DFT results

a (110)-oriented Cs12SiTe3F10 surface in Im-3m, No. 229 was studied in DD-RSH-CAM, as a correction to r2SCAN, where its DD-RSH-CAM ionization energy (IE) of the lowest-energy facet equals 3.30 eV and its DD-RSH-CAM electron affinity equals -1.21 eV.

layered lithium niobite was studied in DD-RSH-CAM with spin-orbit coupling, where its computed VBM–CBM gap equals 2.52 eV.

Within DFT-r2SCAN, Ti6RhGa in P4/mmm, No. 123 is found to have a volume per atom of 16.1 Å^3/atom.

Within DFT-r2SCAN, a neutral O vacancy in GaAl(BO3)2 in Cc (O-rich) is found to have a formation energy E_f of 4.91 eV.

Within the study of adsorption in BEEF-vdW (on RPBE's structures), a (001)-oriented Cu11Au7Si2 surface in P1, No. 1 is found to have a BEEF-vdW ensemble uncertainty in the H adsorption energy of 0.10 eV, a BEEF-vdW ensemble uncertainty in the O adsorption energy of 0.19 eV and a BEEF-vdW ensemble standard deviation of E_ads(H) − E_ads(O) of 0.23 eV.

Within DFT-r2SCAN, lithium calcium germanate in I-42m, No. 121 is found to have a mass per unit volume of 3.66 g cm⁻³, a decomposition energy ΔEd (compound minus competing phases) of -15 meV per atom and a cohesive energy per atom of 5.01 eV per atom.

Ce2Gd4NiO12 in P-1, No. 2 was studied in DFT-HSE06, where its computed VBM–CBM gap equals 2.87 eV.

Within DFT-r2SCAN, LuNiGa4 in Cmcm, No. 63 is found to have an E_f of -0.52 eV per atom.

TiSnWO7 in P2_1/c, No. 14 was studied in r2SCAN+rVV10, where its bulk modulus B0 equals 107 GPa.

Zr3TiC4 in R-3m, No. 166 was studied in DFT-r2SCAN, where its E_f equals -0.95 eV per atom.

Ba3V4O13 in C2/c, No. 15 was studied in DFT-HSE06, where its computed smallest direct band-gap energy Eg,dir equals 4.74 eV, its mass per unit volume equals 3.99 g cm⁻³ and its decomposition energy ΔEd (compound minus competing phases) equals -5 meV per atom.

Within r2SCAN+U, Sr3PbMn4O10 in Pmn21 is found to have a computed VBM–CBM gap of 1.77 eV.

Within r2SCAN+rVV10, BaLa2ZnTe5 in I4/mcm, No. 140 is found to have a mass per unit volume of 6.27 g cm⁻³, a decomposition energy ΔEd (compound minus competing phases) of 39 meV per atom and a cohesive energy per atom of 4.37 eV per atom.

A dilute Al dopant in tantalum digermanide in P6_222, No. 180 was studied in DFT-r2SCAN, where its heat of solution of aluminum on the tantalum sublattice equals 2.02 eV, its enthalpy of solution of Al substituting for Ta at the solubility limit equals 2.29 eV, its Al_Ta defect relaxation volume ΔV_rel equals 2.3 Å^3 and its binding energy between a vacancy and substitutional aluminum on the tantalum site equals 0.43 eV.

Within DFT-HSE06, Li2TaNbO4 in P-6m2, No. 187 is found to have a computed VBM–CBM gap of 2.24 eV.

Within rev-vdW-DF2, Zr5Sn6Se16 in Cm, No. 8 is found to have a net spin moment of 0.00 μB/atom.

Y7Sc4AlN12 in Pm, No. 6 was studied in r2SCANh, where its volume per atom equals 13.2 Å^3/atom.

a (100)-oriented Cs6Mg5As4S2 surface in Ibam, No. 72 was studied in DD-RSH-CAM, as a correction to r2SCAN+rVV10, where its ionization energy (IE) calculated with the DD-RSH-CAM hybrid functional equals 2.29 eV and its DD-RSH-CAM electron affinity equals -0.59 eV.

Cu2HgSnSe2S2 in C2, No. 5 was studied in DFT-r2SCAN, where its mass per unit volume equals 6.05 g cm⁻³, its decomposition energy ΔEd (compound minus competing phases) equals 20 meV per atom and its cohesive energy per atom equals 3.17 eV per atom.

Within r2SCAN+D4, vanadium pentoxide in C2/m, No. 12 is found to have an E_f of -2.46 eV per atom. Experimentally, V2O5 (Pmmn) has a formation enthalpy of -373 kcal/mol, or -2.31 eV/atom (298 K).

Zr6Sn2C5 in P-3m1, No. 164 was studied in DFT-r2SCAN, where its bulk modulus B0 equals 168 GPa.

a (101)-oriented Zn4PSeSCl surface in Pc, No. 7 was studied in DFT-r2SCAN, where its surface formation energy equals 0.40 J/m².

Within DFT-HSE06, Al2CmN3 in Cmc2_1, No. 36 is found to have a computed VBM–CBM gap of 2.36 eV.

Ti3Tc23Si3 in R3m, No. 160 was studied in DFT-r2SCAN, where its mass per unit volume equals 9.92 g cm⁻³, its decomposition energy ΔEd (compound minus competing phases) equals 52 meV per atom, its cohesive energy per atom equals 6.19 eV per atom and its N(EF) equals 0.88 per eV per atom.

Fe2Cu in Fmmm, No. 69 was studied in DFT-r2SCAN, where its mass per unit volume equals 8.29 g cm⁻³, its decomposition energy ΔEd (compound minus competing phases) equals 35 meV per atom, its cohesive energy per atom equals 4.37 eV per atom and its N(EF) equals 0.60 per eV per atom.

magnesium cyanamide in R-3m, No. 166 was studied in a calculation of effective masses (r2SCAN on HSE06's structure, without spin-orbit coupling), where its magnitude of the exchange splitting of the conduction band edge equals 0.00 eV, its vertical energy gap from the conduction band edge to the next band up equals 3.38 eV, its minimum splitting between the top two valence bands near the VBM equals 0.00 eV, its minimum eigenvalue of the hole effective-mass tensor equals 1.43 m0, its largest principal effective mass of holes equals 1.69 m0 and its magnitude of the exchange splitting of the valence band edge equals 0.00 eV.

Within DFT-r2SCAN, La12MgSi5 in Immm, No. 71 is found to have an E_f of -0.47 eV per atom.

Within DFT-r2SCAN, Hf3Sn2B3 in Imma is found to have a mass per unit volume of 10.41 g cm⁻³, a decomposition energy ΔEd (compound minus competing phases) of 178 meV per atom, a cohesive energy per atom of 6.10 eV per atom and a N(EF) of 0.37 per eV per atom.

a (116)-oriented NdNi2Ge2 surface in I4/mmm, No. 139 (without spin polarization) was studied in DFT-r2SCAN, where its surface formation energy equals 1.34 J/m².

Within DFT-r2SCAN, Ti8Pt8GaGe4Si3 in I-4m2 is found to have a mass per unit volume of 9.55 g cm⁻³, a decomposition energy ΔEd (compound minus competing phases) of 20 meV per atom, a cohesive energy per atom of 5.78 eV per atom and a N(EF) of 0.47 per eV per atom.

BaBi6O4(PO4)4 in P-1, No. 2 was studied in DFT-HSE06, where its high-frequency relative permittivity equals 3.88, its lowest zone-center optical phonon frequency equals 31 cm^-1 and its highest zone-centre vibrational frequency including the LO shift equals 1136 cm^-1.

Within r2SCAN+D4, a (20-21)-oriented SbTe2 surface in P-3m1, No. 164 is found to have a surface formation energy of 0.24 J/m².